Calculated properties

vdW-DF2 predicts that GeSi(001) surface [Pmma, #51] (11.2 Å film, hydrogen-capped) has a computed minimum direct energy gap of 1.373 eV.
MACE-MPA-0 (machine-learned potential) gives Cl substituting for Br (13-fold site) in phosgenite-type Br2CO3Pb2 (1 in 8) a ΔE_sub of -0.33 eV.
rSCAN predicts that a neutral As-site vacancy (site 2 of 3) in As2Mg3 [P42/nmc, #137] (40-atom cell) (remark: doubtful: the moment doesn't fit the electron count, so bands are partly filled on this k-mesh) has a total magnetic moment per cell of 0.556 Bohr magnetons and a maximum local spin moment of 0.021 Bohr magnetons.
DFT-PBEsol gives N3V2Zr(10-10) surface [P-3m1, #164] (10.4 Å film) a surface energy γ of 2.14 J m⁻².
DFT (LDA) predicts that AlIn3 [I4/mmm, #139] has an electronic density of states near the Fermi level (within about 0.4 eV) of 0.407 states/eV per atom.
DFT (LDA) predicts that Sb substituting for W in Mo3Se2Te6W [P3m1, #156] (1 in 4) has a maximum local spin moment of 0.151 Bohr magnetons.
DFT-PBEsol gives Zr3Ti10Mo2N15 [P1] (close pair) an electronic density of states near the Fermi level (within about 0.4 eV) of 0.397 states/eV per atom.
DFT-r2SCAN gives MgCuO2 [P21/m] an E_form of -1.80 eV atom⁻¹.
DFT-PBE gives Bi2S3Sb2Te3(010) surface [Cm, #8] (4.1 Å film) (remark: doubtful: it includes the strain energy of another functional's geometry) a surface energy γ of 0.24 J m⁻².
DFT-PBE gives a neutral O-site vacancy (site 3 of 6) in Cd3MgO6Zn2 [P3m1, #156] (36-atom cell) an average displacement of first-nearest-neighbor atoms away from the defect site of -0.065 Å and a greatest distance moved by any host atom of 0.467 Å.
SevenNet-0 (machine-learned potential) predicts that N3Ta2V [P-62m, #189] has a V/N of 11.2 Å3/atom.
PBE+U gives Ba3O9SnTiZr [Amm2, #38] a CBM effective mass of 0.57 m0.
DFT-PBEsol predicts that a neutral Sc self-interstitial in N5Sc3Y2 [C2/m, #12] (30-atom cell, from the pure elements) has a formation energy of 4.97 eV.
PBE0@PBE predicts that HfO4Si(010) surface [Cmmm, #65] (9.8 Å film) has a computed bandgap of 3.70 eV. As measured, bulk HfO4Si (amorphous) has a band gap of 6.0 eV.
DFT-r2SCAN gives NbO5V(100) surface [Pmn21, #31] (5.6 Å film) a VBM depth below vacuum of 7.58 eV.
DFT-PBE predicts that C3PbSi2(100) surface [Imm2, #44] (8.2 Å film) has a mean NN distance of 1.913 Å, an extent of the slab's atomic coordinates along the surface normal of 6.806 Å and a closest atom–atom distance of 1.785 Å.